Calculated properties

* magnesium indium tin selenide (MgIn4SnSe8) in R3m: r2SCAN+rVV10 F_vib(50 K) 22 meV/atom, F_vib(100 K) 16 meV/atom, F_vib(200 K) -10 meV/atom, F_vib(298 K) -48 meV/atom, F_vib(600 K) -206 meV/atom, F_vib(1000 K) -477 meV/atom
* rubidium potassium chromium fluoride (Rb2KCrF6) in I4/m: r2SCAN+U F_vib(50 K) 41 meV/atom, F_vib(100 K) 36 meV/atom, F_vib(200 K) 18 meV/atom, F_vib(298 K) -11 meV/atom, F_vib(600 K) -138 meV/atom, F_vib(1000 K) -366 meV/atom
* KH2PO3S in Cm: r2SCAN F_vib(50 K) 127 meV/atom, F_vib(100 K) 125 meV/atom, F_vib(200 K) 115 meV/atom, F_vib(298 K) 99 meV/atom, F_vib(600 K) 21 meV/atom, F_vib(1000 K) -129 meV/atom
* Mg2InPN4 in Pmn21: r2SCAN F_vib(50 K) 87 meV/atom, F_vib(100 K) 86 meV/atom, F_vib(200 K) 80 meV/atom, F_vib(298 K) 69 meV/atom, F_vib(600 K) 1 meV/atom, F_vib(1000 K) -141 meV/atom
* Ni-Ir compound NiIr2 in Immm: r2SCAN F_vib(50 K) 30 meV/atom, F_vib(100 K) 27 meV/atom, F_vib(200 K) 9 meV/atom, F_vib(298 K) -20 meV/atom, F_vib(600 K) -151 meV/atom, F_vib(1000 K) -385 meV/atom
* BaLa2IrO6(O2) in P2/m: r2SCAN F_vib(50 K) 57 meV/atom, F_vib(100 K) 55 meV/atom, F_vib(200 K) 43 meV/atom, F_vib(298 K) 23 meV/atom, F_vib(600 K) -78 meV/atom, F_vib(1000 K) -267 meV/atom
* MgMnO(PO4) in Cc: r2SCAN+U F_vib(50 K) 87 meV/atom, F_vib(100 K) 86 meV/atom, F_vib(200 K) 79 meV/atom, F_vib(298 K) 66 meV/atom, F_vib(600 K) -7 meV/atom, F_vib(1000 K) -155 meV/atom
* DyBi2O4I in P4/mmm: r2SCAN F_vib(50 K) 45 meV/atom, F_vib(100 K) 41 meV/atom, F_vib(200 K) 24 meV/atom, F_vib(298 K) -2 meV/atom, F_vib(600 K) -122 meV/atom, F_vib(1000 K) -339 meV/atom
* SrCaAl4O8 in Imm2: r2SCAN F_vib(50 K) 80 meV/atom, F_vib(100 K) 79 meV/atom, F_vib(200 K) 71 meV/atom, F_vib(298 K) 57 meV/atom, F_vib(600 K) -21 meV/atom, F_vib(1000 K) -176 meV/atom
* rubidium gold iodide (RbAuI3) in C2/m: r2SCAN+rVV10 F_vib(50 K) 10 meV/atom, F_vib(100 K) -3 meV/atom, F_vib(200 K) -44 meV/atom, F_vib(298 K) -98 meV/atom, F_vib(600 K) -306 meV/atom, F_vib(1000 K) -642 meV/atom
* TiSe (titanium monoselenide) in Pnma: r2SCAN F_vib(50 K) 36 meV/atom, F_vib(100 K) 33 meV/atom, F_vib(200 K) 18 meV/atom, F_vib(298 K) -7 meV/atom, F_vib(600 K) -127 meV/atom, F_vib(1000 K) -346 meV/atom
* strontium bismuth nitride (Sr3BiN) in P63/mmc: r2SCAN+rVV10 F_vib(50 K) 28 meV/atom, F_vib(100 K) 22 meV/atom, F_vib(200 K) -3 meV/atom, F_vib(298 K) -39 meV/atom, F_vib(600 K) -191 meV/atom, F_vib(1000 K) -451 meV/atom
* Cs2Y2PaSe6 in C2/m: r2SCAN+rVV10 F_vib(50 K) 20 meV/atom, F_vib(100 K) 14 meV/atom, F_vib(200 K) -13 meV/atom, F_vib(298 K) -52 meV/atom, F_vib(600 K) -216 meV/atom, F_vib(1000 K) -492 meV/atom
* Rb2Ni2TeO6 in C2/m: r2SCAN+U F_vib(50 K) 59 meV/atom, F_vib(100 K) 57 meV/atom, F_vib(200 K) 46 meV/atom, F_vib(298 K) 27 meV/atom, F_vib(600 K) -69 meV/atom, F_vib(1000 K) -252 meV/atom
* Co5Ga3 in Cmmm: r2SCAN F_vib(50 K) 36 meV/atom, F_vib(100 K) 34 meV/atom, F_vib(200 K) 20 meV/atom, F_vib(298 K) -5 meV/atom, F_vib(600 K) -123 meV/atom, F_vib(1000 K) -339 meV/atom
* cesium thulium cadmium telluride (CsTmCdTe3) in Cmcm: r2SCAN+rVV10 F_vib(50 K) 15 meV/atom, F_vib(100 K) 5 meV/atom, F_vib(200 K) -28 meV/atom, F_vib(298 K) -74 meV/atom, F_vib(600 K) -258 meV/atom, F_vib(1000 K) -562 meV/atom
* Ba2(CO3)F2 in Pbcn: r2SCAN F_vib(50 K) 70 meV/atom, F_vib(100 K) 68 meV/atom, F_vib(200 K) 53 meV/atom, F_vib(298 K) 30 meV/atom, F_vib(600 K) -76 meV/atom, F_vib(1000 K) -270 meV/atom
* AgCu4(AsO4)3 in C2/c: r2SCAN F_vib(50 K) 68 meV/atom, F_vib(100 K) 65 meV/atom, F_vib(200 K) 54 meV/atom, F_vib(298 K) 35 meV/atom, F_vib(600 K) -58 meV/atom, F_vib(1000 K) -236 meV/atom
* Co(C2H8N2)(C2O4) in P-1: r2SCAN+rVV10 F_vib(50 K) 207 meV/atom, F_vib(100 K) 206 meV/atom, F_vib(200 K) 200 meV/atom, F_vib(298 K) 191 meV/atom, F_vib(600 K) 143 meV/atom, F_vib(1000 K) 41 meV/atom
* GdCrO4 in I4122: r2SCAN+U F_vib(50 K) 68 meV/atom, F_vib(100 K) 66 meV/atom, F_vib(200 K) 56 meV/atom, F_vib(298 K) 38 meV/atom, F_vib(600 K) -53 meV/atom, F_vib(1000 K) -228 meV/atom
* Mo5B3 in I4/mcm: r2SCAN F_vib(50 K) 59 meV/atom, F_vib(100 K) 58 meV/atom, F_vib(200 K) 49 meV/atom, F_vib(298 K) 31 meV/atom, F_vib(600 K) -59 meV/atom, F_vib(1000 K) -236 meV/atom
* cesium holmium bromide (Cs3Ho2Br9) in R-3c: r2SCAN+rVV10 F_vib(50 K) 14 meV/atom, F_vib(100 K) 3 meV/atom, F_vib(200 K) -32 meV/atom, F_vib(298 K) -80 meV/atom, F_vib(600 K) -271 meV/atom, F_vib(1000 K) -584 meV/atom
* gold rhodium sulfide (AuRhS2) in R-3m: r2SCAN F_vib(50 K) 43 meV/atom, F_vib(100 K) 39 meV/atom, F_vib(200 K) 23 meV/atom, F_vib(298 K) -3 meV/atom, F_vib(600 K) -123 meV/atom, F_vib(1000 K) -341 meV/atom
* pyrochlore Lu2Ru2O7: r2SCAN F_vib(50 K) 65 meV/atom, F_vib(100 K) 63 meV/atom, F_vib(200 K) 53 meV/atom, F_vib(298 K) 36 meV/atom, F_vib(600 K) -53 meV/atom, F_vib(1000 K) -226 meV/atom